{"compound": "Cs2PtH4", "space_group": "P42/mnm, #136", "system": "hole transport", "method": "HSE06+SOC", "remark": "The holes are so heavy that they may hop rather than move in bands, which the calculation assumes", "thermoelectric power at 600 K and a carrier density of 1e+18 cm⁻³ [μV K⁻¹]": 812, "thermoelectric power at 600 K and a carrier density of 1e+19 cm⁻³ [μV K⁻¹]": 613, "thermoelectric power at 600 K and a carrier density of 1e+20 cm⁻³ [μV K⁻¹]": 415, "thermoelectric power at 600 K and a carrier density of 1e+21 cm⁻³ [μV K⁻¹]": 212}
{"compound": "tellurite (TeO2)", "system": "hole transport", "method": "r2SCAN+SOC", "thermoelectric power at 600 K and a carrier density of 1e+18 cm⁻³ [μV K⁻¹]": 673, "thermoelectric power at 600 K and a carrier density of 1e+19 cm⁻³ [μV K⁻¹]": 476, "thermoelectric power at 600 K and a carrier density of 1e+20 cm⁻³ [μV K⁻¹]": 288, "thermoelectric power at 600 K and a carrier density of 1e+21 cm⁻³ [μV K⁻¹]": 142}
{"compound": "AlRhF6", "space_group": "R-3, #148", "system": "hole transport", "method": "r2SCAN+SOC", "remark": "The holes are so heavy that they may hop rather than move in bands, which the calculation assumes", "thermoelectric power at 600 K and a carrier density of 1e+18 cm⁻³ [μV K⁻¹]": 871, "thermoelectric power at 600 K and a carrier density of 1e+19 cm⁻³ [μV K⁻¹]": 673, "thermoelectric power at 600 K and a carrier density of 1e+20 cm⁻³ [μV K⁻¹]": 474, "thermoelectric power at 600 K and a carrier density of 1e+21 cm⁻³ [μV K⁻¹]": 273}
{"compound": "Lu3NbO7", "space_group": "P-1", "system": "electrons", "method": "HSE06+SOC", "thermoelectric power at 600 K and a carrier density of 1e+18 cm⁻³ [μV K⁻¹]": -716, "thermoelectric power at 600 K and a carrier density of 1e+19 cm⁻³ [μV K⁻¹]": -518, "thermoelectric power at 600 K and a carrier density of 1e+20 cm⁻³ [μV K⁻¹]": -321, "thermoelectric power at 600 K and a carrier density of 1e+21 cm⁻³ [μV K⁻¹]": -136}
{"compound": "Bi2Te2Se", "space_group": "P21/m", "system": "holes", "method": "r2SCAN+SOC", "remark": "The undoped crystal's own electrons and holes change the coefficient by 10 μV/K or more up to 10¹⁹ per cm³ at 300 K, up to 10²⁰ at 600 K and up to 10²¹ at 900 K, and the second set's often at heavier doping and lower temperature too. Those values, of which some even have their sign reversed, hang on the gap, and on giving electrons and holes the same relaxation time. r2SCAN usually makes a gap too narrow. HSE06 gives these bands a gap of 0.17 eV", "thermoelectric power at 600 K and a carrier density of 1e+18 cm⁻³ [μV K⁻¹]": -133, "thermoelectric power at 600 K and a carrier density of 1e+19 cm⁻³ [μV K⁻¹]": -112, "thermoelectric power at 600 K and a carrier density of 1e+20 cm⁻³ [μV K⁻¹]": 98, "thermoelectric power at 600 K and a carrier density of 1e+21 cm⁻³ [μV K⁻¹]": 93}
{"compound": "Y2Cl3", "space_group": "C2/m", "system": "holes", "method": "HSE06+SOC", "remark": "The holes are so heavy that they may hop rather than move in bands, which the calculation assumes", "thermoelectric power at 600 K and a carrier density of 1e+18 cm⁻³ [μV K⁻¹]": 781, "thermoelectric power at 600 K and a carrier density of 1e+19 cm⁻³ [μV K⁻¹]": 582, "thermoelectric power at 600 K and a carrier density of 1e+20 cm⁻³ [μV K⁻¹]": 384, "thermoelectric power at 600 K and a carrier density of 1e+21 cm⁻³ [μV K⁻¹]": 182}
{"compound": "AgAuO2", "space_group": "P21/c", "system": "electrons", "method": "r2SCAN+SOC", "remark": "The undoped crystal's own electrons and holes change the coefficient by 10 μV/K or more up to 10¹⁹ per cm³ at 900 K, and the second set's often at heavier doping and lower temperature too. Those values hang on the gap, and on giving electrons and holes the same relaxation time. r2SCAN usually makes a gap too narrow. HSE06 gives these bands a gap of 1.85 eV", "thermoelectric power at 600 K and a carrier density of 1e+18 cm⁻³ [μV K⁻¹]": -646, "thermoelectric power at 600 K and a carrier density of 1e+19 cm⁻³ [μV K⁻¹]": -451, "thermoelectric power at 600 K and a carrier density of 1e+20 cm⁻³ [μV K⁻¹]": -257, "thermoelectric power at 600 K and a carrier density of 1e+21 cm⁻³ [μV K⁻¹]": -88}
{"compound": "Ag2HgGeTeS3", "space_group": "Cm, #8", "system": "hole transport", "method": "HSE06+SOC", "thermoelectric power at 600 K and a carrier density of 1e+18 cm⁻³ [μV K⁻¹]": 665, "thermoelectric power at 600 K and a carrier density of 1e+19 cm⁻³ [μV K⁻¹]": 468, "thermoelectric power at 600 K and a carrier density of 1e+20 cm⁻³ [μV K⁻¹]": 273, "thermoelectric power at 600 K and a carrier density of 1e+21 cm⁻³ [μV K⁻¹]": 94}
{"compound": "C16H16CdN6O8", "space_group": "P-1, #2", "system": "hole transport", "method": "r2SCAN+SOC", "remark": "The holes are so heavy that they may hop rather than move in bands, which the calculation assumes", "thermoelectric power at 600 K and a carrier density of 1e+18 cm⁻³ [μV K⁻¹]": 814, "thermoelectric power at 600 K and a carrier density of 1e+19 cm⁻³ [μV K⁻¹]": 616, "thermoelectric power at 600 K and a carrier density of 1e+20 cm⁻³ [μV K⁻¹]": 419, "thermoelectric power at 600 K and a carrier density of 1e+21 cm⁻³ [μV K⁻¹]": 231}
{"compound": "Al4C2SeS", "space_group": "I-4", "system": "holes", "method": "HSE06+SOC", "thermoelectric power at 600 K and a carrier density of 1e+18 cm⁻³ [μV K⁻¹]": 712, "thermoelectric power at 600 K and a carrier density of 1e+19 cm⁻³ [μV K⁻¹]": 514, "thermoelectric power at 600 K and a carrier density of 1e+20 cm⁻³ [μV K⁻¹]": 322, "thermoelectric power at 600 K and a carrier density of 1e+21 cm⁻³ [μV K⁻¹]": 153}
{"compound": "Ti3GaC2", "space_group": "P63/mmc", "system": "holes", "method": "HSE06+SOC", "thermoelectric power at 600 K and a carrier density of 1e+18 cm⁻³ [μV K⁻¹]": 15, "thermoelectric power at 600 K and a carrier density of 1e+19 cm⁻³ [μV K⁻¹]": 15, "thermoelectric power at 600 K and a carrier density of 1e+20 cm⁻³ [μV K⁻¹]": 15, "thermoelectric power at 600 K and a carrier density of 1e+21 cm⁻³ [μV K⁻¹]": 14}
{"compound": "Pb3TiO6", "space_group": "Cmc21, #36", "system": "n-type carriers", "method": "r2SCAN+SOC", "thermoelectric power at 600 K and a carrier density of 1e+18 cm⁻³ [μV K⁻¹]": -562, "thermoelectric power at 600 K and a carrier density of 1e+19 cm⁻³ [μV K⁻¹]": -366, "thermoelectric power at 600 K and a carrier density of 1e+20 cm⁻³ [μV K⁻¹]": -187, "thermoelectric power at 600 K and a carrier density of 1e+21 cm⁻³ [μV K⁻¹]": -59}
{"compound": "ottemannite Sn2S3", "system": "n-type carriers", "method": "HSE06+SOC", "thermoelectric power at 600 K and a carrier density of 1e+18 cm⁻³ [μV K⁻¹]": -677, "thermoelectric power at 600 K and a carrier density of 1e+19 cm⁻³ [μV K⁻¹]": -478, "thermoelectric power at 600 K and a carrier density of 1e+20 cm⁻³ [μV K⁻¹]": -280, "thermoelectric power at 600 K and a carrier density of 1e+21 cm⁻³ [μV K⁻¹]": -92}
{"compound": "Al2CS", "space_group": "P-4m2, #115", "system": "n-type carriers", "method": "r2SCAN+SOC", "remark": "The undoped crystal's own electrons and holes change the coefficient by 10 μV/K or more up to 10¹⁸ per cm³ at 900 K, and the second set's often at heavier doping and lower temperature too. Those values hang on the gap, and on giving electrons and holes the same relaxation time. r2SCAN usually makes a gap too narrow. HSE06 gives these bands a gap of 1.18 eV", "thermoelectric power at 600 K and a carrier density of 1e+18 cm⁻³ [μV K⁻¹]": -419, "thermoelectric power at 600 K and a carrier density of 1e+19 cm⁻³ [μV K⁻¹]": -227, "thermoelectric power at 600 K and a carrier density of 1e+20 cm⁻³ [μV K⁻¹]": -78}
{"compound": "Bi2Cu2O2TeSe", "space_group": "P4mm, #99", "system": "n-type carriers", "method": "r2SCAN+SOC", "remark": "The undoped crystal's own electrons and holes change the coefficient by 10 μV/K or more up to 10¹⁹ per cm³ at 300 K, up to 10²⁰ at 600 K and up to 10²⁰ at 900 K, and the second set's often at heavier doping and lower temperature too. Those values, of which some even have their sign reversed, hang on the gap, and on giving electrons and holes the same relaxation time. r2SCAN usually makes a gap too narrow. HSE06 gives these bands a gap of 0.25 eV", "thermoelectric power at 600 K and a carrier density of 1e+18 cm⁻³ [μV K⁻¹]": 10, "thermoelectric power at 600 K and a carrier density of 1e+19 cm⁻³ [μV K⁻¹]": -1, "thermoelectric power at 600 K and a carrier density of 1e+20 cm⁻³ [μV K⁻¹]": -76, "thermoelectric power at 600 K and a carrier density of 1e+21 cm⁻³ [μV K⁻¹]": -73}
{"compound": "LiBa2GaS4", "space_group": "P21/m, #11", "system": "n-type carriers", "method": "HSE06+SOC", "thermoelectric power at 600 K and a carrier density of 1e+18 cm⁻³ [μV K⁻¹]": -493, "thermoelectric power at 600 K and a carrier density of 1e+19 cm⁻³ [μV K⁻¹]": -298, "thermoelectric power at 600 K and a carrier density of 1e+20 cm⁻³ [μV K⁻¹]": -124}
{"compound": "TiGeO4", "space_group": "P21/c, #14", "system": "hole transport", "method": "r2SCAN+SOC", "thermoelectric power at 600 K and a carrier density of 1e+18 cm⁻³ [μV K⁻¹]": 650, "thermoelectric power at 600 K and a carrier density of 1e+19 cm⁻³ [μV K⁻¹]": 452, "thermoelectric power at 600 K and a carrier density of 1e+20 cm⁻³ [μV K⁻¹]": 258, "thermoelectric power at 600 K and a carrier density of 1e+21 cm⁻³ [μV K⁻¹]": 96}
{"compound": "Cd2B2O5", "space_group": "P-1, #2", "system": "n-type carriers", "method": "r2SCAN+SOC", "thermoelectric power at 600 K and a carrier density of 1e+18 cm⁻³ [μV K⁻¹]": -478, "thermoelectric power at 600 K and a carrier density of 1e+19 cm⁻³ [μV K⁻¹]": -283, "thermoelectric power at 600 K and a carrier density of 1e+20 cm⁻³ [μV K⁻¹]": -113}
{"compound": "ZrTi2Ni4As4", "space_group": "Pm, #6", "system": "hole transport", "method": "HSE06+SOC", "thermoelectric power at 600 K and a carrier density of 1e+18 cm⁻³ [μV K⁻¹]": 1, "thermoelectric power at 600 K and a carrier density of 1e+19 cm⁻³ [μV K⁻¹]": 1, "thermoelectric power at 600 K and a carrier density of 1e+20 cm⁻³ [μV K⁻¹]": 7, "thermoelectric power at 600 K and a carrier density of 1e+21 cm⁻³ [μV K⁻¹]": 31}
{"compound": "ZnAl2TeSe3", "space_group": "P1, #1", "system": "hole transport", "method": "r2SCAN+SOC", "thermoelectric power at 600 K and a carrier density of 1e+18 cm⁻³ [μV K⁻¹]": 686, "thermoelectric power at 600 K and a carrier density of 1e+19 cm⁻³ [μV K⁻¹]": 489, "thermoelectric power at 600 K and a carrier density of 1e+20 cm⁻³ [μV K⁻¹]": 295, "thermoelectric power at 600 K and a carrier density of 1e+21 cm⁻³ [μV K⁻¹]": 120}
{"compound": "SnS", "space_group": "Cmc21", "system": "electrons", "method": "r2SCAN+SOC", "thermoelectric power at 600 K and a carrier density of 1e+18 cm⁻³ [μV K⁻¹]": -486, "thermoelectric power at 600 K and a carrier density of 1e+19 cm⁻³ [μV K⁻¹]": -293, "thermoelectric power at 600 K and a carrier density of 1e+20 cm⁻³ [μV K⁻¹]": -146, "thermoelectric power at 600 K and a carrier density of 1e+21 cm⁻³ [μV K⁻¹]": -80}
{"compound": "Ba3Ir2H12", "space_group": "P-3m1", "system": "electrons", "method": "r2SCAN+SOC", "thermoelectric power at 600 K and a carrier density of 1e+18 cm⁻³ [μV K⁻¹]": -724, "thermoelectric power at 600 K and a carrier density of 1e+19 cm⁻³ [μV K⁻¹]": -526, "thermoelectric power at 600 K and a carrier density of 1e+20 cm⁻³ [μV K⁻¹]": -329, "thermoelectric power at 600 K and a carrier density of 1e+21 cm⁻³ [μV K⁻¹]": -134}
{"compound": "LuBi2O4I", "space_group": "P4/mmm, #123", "system": "n-type carriers", "method": "r2SCAN+SOC", "thermoelectric power at 600 K and a carrier density of 1e+18 cm⁻³ [μV K⁻¹]": -422, "thermoelectric power at 600 K and a carrier density of 1e+19 cm⁻³ [μV K⁻¹]": -230, "thermoelectric power at 600 K and a carrier density of 1e+20 cm⁻³ [μV K⁻¹]": -79}
{"compound": "CaTa4O11", "space_group": "P6322", "system": "holes", "method": "HSE06+SOC", "thermoelectric power at 600 K and a carrier density of 1e+18 cm⁻³ [μV K⁻¹]": 695, "thermoelectric power at 600 K and a carrier density of 1e+19 cm⁻³ [μV K⁻¹]": 497, "thermoelectric power at 600 K and a carrier density of 1e+20 cm⁻³ [μV K⁻¹]": 308, "thermoelectric power at 600 K and a carrier density of 1e+21 cm⁻³ [μV K⁻¹]": 155}